Calculated properties

With ωB97M-V//ωB97X-D3(BJ), we obtain for gaseous Mn(EtCp)2 (name: bis(ethylcyclopentadienyl)manganese) (remark: far from the other functionals; a ground state's spin is unsure) an ionization energy without geometry relaxation of 6.01 eV and an adiabatic ionization energy (AIE) of 6.01 eV.
Calculations on gaseous GeMe(vinyl) (name: methyl(vinyl)germanium) with B2GP-PLYP-D3(BJ)//ωB97X-D3(BJ) (remark: not checked against measurements) yield an ionization energy without geometry relaxation of 8.25 eV, an adiabatic ionization energy (AIE) of 7.79 eV, a vertical electron affinity EA_v of 0.54 eV, an adiabatic electron affinity E<sub>ea</sub> of 0.71 eV and a vertical detachment energy of the anion of 0.79 eV.
Calculations on gaseous PhNO2 (name: nitrobenzene) with B2GP-PLYP-D3(BJ)//ωB97X-D3(BJ) yield an ionization energy without geometry relaxation of 10.07 eV, an adiabatic ionization energy (AIE) of 9.84 eV and an adiabatic electron affinity E<sub>ea</sub> of 0.89 eV.
With r²SCAN-D4//ωB97X-D3(BJ), we obtain for gaseous tBuCHO (name: 2,2-dimethylpropanal) (remark: this method's mean absolute error is over its lab check's limit) an ionization energy without geometry relaxation of 9.31 eV.
Calculations on gaseous PtH2 (name: platinum dihydride) with B2GP-PLYP-D3(BJ)//ωB97X-D3(BJ) (remark: not checked against measurements) yield an ionization energy without geometry relaxation of 9.22 eV, an adiabatic ionization energy (AIE) of 9.22 eV, a vertical electron affinity EA_v of 0.45 eV and an adiabatic electron affinity E<sub>ea</sub> of 0.81 eV.
With r²SCAN-D4//ωB97X-D3(BJ), we obtain for gaseous Ti(NCO)4 (name: tetrakis(isocyanato)titanium) (remark: not checked against measurements) an ionization energy without geometry relaxation of 10.13 eV, an adiabatic ionization energy (AIE) of 10.25 eV, a vertical electron affinity EA_v of 1.92 eV, an adiabatic electron affinity E<sub>ea</sub> of 2.47 eV and a vertical detachment energy of the anion of 3.01 eV.
With r²SCAN-D4//ωB97X-D3(BJ), we obtain for gaseous AlCpH2 (name: (cyclopentadienyl)dihydridoaluminium) (remark: not checked against measurements) an ionization energy without geometry relaxation of 8.20 eV and an adiabatic ionization energy (AIE) of 8.03 eV.
With PBE0-D3(BJ)//ωB97X-D3(BJ), we obtain for gaseous Mo(PhEt)(CO)3 (name: tricarbonyl(ethylbenzene)molybdenum) (remark: not checked against measurements) an ionization energy without geometry relaxation of 7.41 eV, an adiabatic ionization energy (AIE) of 7.09 eV, an adiabatic electron affinity E<sub>ea</sub> of 0.39 eV and a vertical detachment energy of the anion of 1.03 eV.
With B2GP-PLYP-D3(BJ)//ωB97X-D3(BJ), we obtain for gaseous InCl(NMe3) (name: chloro(trimethylamine)indium) (remark: not checked against measurements) an ionization energy without geometry relaxation of 8.15 eV, an adiabatic ionization energy (AIE) of 7.79 eV, an adiabatic electron affinity E<sub>ea</sub> of 0.09 eV and a vertical detachment energy of the anion of 0.19 eV.
Calculations on gaseous CCl3I (name: trichloroiodomethane) with CCSD(T)//ωB97X-D3(BJ) yield an ionization energy without geometry relaxation of 9.88 eV.
Calculations on gaseous GeMe3(SiH3) (name: trimethyl(silyl)germane) with B2GP-PLYP-D3(BJ)//ωB97X-D3(BJ) (remark: not checked against measurements) yield an ionization energy without geometry relaxation of 9.37 eV and an adiabatic ionization energy (AIE) of 8.44 eV.
Calculations on gaseous RuHF3 (name: trifluorohydridoruthenium) with ωB97M-V//ωB97X-D3(BJ) (remark: not checked against measurements; a ground state's spin is unsure) yield an ionization energy without geometry relaxation of 10.90 eV, an adiabatic ionization energy (AIE) of 10.63 eV, a vertical electron affinity EA_v of 1.62 eV and an adiabatic electron affinity E<sub>ea</sub> of 3.15 eV.